When NiPtSn2Zn3 [#194] is calculated with DFT (r2SCAN) (remark: metallic, and in good metals electrons carry most of the heat), the B/G ratio is 2.51, the speed of sound (longitudinal) is 4.35 km/s, the speed of sound (transverse waves) is 2.22 km/s, the average elastic wave velocity v_m is 2.49 km/s, the characteristic Debye temperature Θ is 288 K and the κ_ph,min is 0.74 W/(m K).

When Ag2AsSe5 [#1] is calculated with r2SCAN+rVV10, the arsenic electric field gradient (V_zz) is -15.2 ×10²¹ V/m², the As quadrupolar asymmetry parameter η_Q is 0.32, the As quadrupolar coupling constant C_Q (absolute value) is 114 MHz and the maximum arsenic nuclear quadrupole resonance (NQR) frequency is 58.1 MHz.

When Al2Au3Mg2 [#12] is calculated with DFT (r2SCAN), the absorption cross section per unit volume of a small sphere in water from 400 to 700 nm is 14 μm²/μm³ and the absorption cross section per unit volume of a small sphere in water from 700 to 1350 nm is 3.5 μm²/μm³.

We ran DFT (r2SCAN) on FePt2 [#189] and found that its real dielectric function ε_1(633 nm) is -2.4 and its optical dielectric constant (imaginary part, 633 nm) is 27.